Interstitial Ru in GeAsSe (Pnna) (with the pure elements as reservoirs) was studied in rev-vdW-DF2 with HSE06 band edges (remark: a lower state may be missing; not checked against measurements), where its E_form (E_F at midgap) equals 1.74 eV and its stable charge state q at midgap E_F equals 0.00 e.

Mo substituting for Y (MoY) in YAG (yttrium aluminium garnet) (Ia-3d) (Δμ_i = 0 for all elements, relative to the elemental phases) was studied in HSE06 (remark: a hybrid suits this metal reservoir poorly; not checked against measurements), where its E_form (E_F at midgap) equals 6.43 eV, its stable charge state q at midgap E_F equals 1 e, its formation energy in the +3 charge state with the Fermi level at the valence band maximum equals 0.69 eV, its formation energy in the +2 charge state with the Fermi level at the valence band maximum equals 1.27 eV, its formation energy in the +1 charge state with the Fermi level at the valence band maximum equals 3.28 eV and its formation energy in the 0 charge state with the Fermi level at the valence band maximum equals 7.10 eV.